According to DFT (r2SCAN), cubic strontium nickel tungstate (at 2 GPa) (remark: doubtful) has a directionally averaged hole effective mass (harmonic mean) of 0.671 m₀. At the DFT (r2SCAN) level, ordered ZnS0.5Se0.5 in P3m1 (+1.6% biaxial strain in the (0001) plane) shows a directionally averaged hole effective mass (harmonic mean) of 0.400 m₀, an energy difference ΔE with respect to the unstrained lattice of 4.676 meV per atom and an average in-plane stress (σxx + σyy)/2 (tensile > 0) of 2.189 GPa. At the DFT (PBEsol) level, hafnium germanate in C2/m (remark: doubtful) shows a directionally averaged hole effective mass (harmonic mean) of 2.303 m₀. At the DFT (PBE) level, Li2TaNbO6 in R3 (at 6 GPa) shows a directionally averaged hole effective mass (harmonic mean) of 1.923 m₀. According to optB86b-vdW, SnSi4Ge5 in I-4 (-1% uniaxial strain along [001]) has a directionally averaged hole effective mass (harmonic mean) of 0.135 m₀. According to mBJ, ordered AgAlSe1.5Te0.5 in C2 (remark: doubtful) has a directionally averaged hole effective mass (harmonic mean) of 0.669 m₀. At the DFT (PBEsol) level, Hg2Pb3Te6Zn in P3m1 shows a directionally averaged hole effective mass (harmonic mean) of 0.209 m₀. According to DFT (PBEsol), ordered Rb0.5Li0.5F in C2/c (+1.6% uniaxial strain along [100]) (remark: doubtful) has a directionally averaged hole effective mass (harmonic mean) of 5.919 m₀. At the DFT (PBEsol) level, ordered Cd0.25Zn0.75Se in P-43m (+1.6% biaxial strain in the (001) plane) shows a directionally averaged hole effective mass (harmonic mean) of 0.190 m₀, an energy difference ΔE with respect to the unstrained lattice of 2.257 meV per atom and an average in-plane stress (σxx + σyy)/2 (tensile > 0) of 1.019 GPa. According to revTPSS, Ge3Si7 in Imm2 has a directionally averaged hole effective mass (harmonic mean) of 0.186 m₀. At the GLLB-SC level, half-Heusler GeHfPt shows a directionally averaged hole effective mass (harmonic mean) of 0.310 m₀. At the WC level, scandium orthoaluminate in Cc shows a directionally averaged hole effective mass (harmonic mean) of 2.747 m₀. At the DFT (r2SCAN) level, MoSSe in P-6m2 shows a directionally averaged hole effective mass (harmonic mean) of 0.753 m₀. At the SCAN level, LaTeCl in P4/nmm (-3.6% uniaxial strain along [110], other dimensions held) shows a directionally averaged hole effective mass (harmonic mean) of 0.394 m₀, an energy difference ΔE with respect to the unstrained lattice of 14.86 meV per atom and a uniaxial normal stress (compression negative) of -4.772 GPa. According to DFT (PBEsol), Al7As2P4Sb in Cm has a directionally averaged hole effective mass (harmonic mean) of 0.348 m₀. At the vdW-DF-cx level, spinel cobalt gallate shows a directionally averaged hole effective mass (harmonic mean) of 3.132 m₀ and a max. atomic spin moment ms of 2.557 μ_B.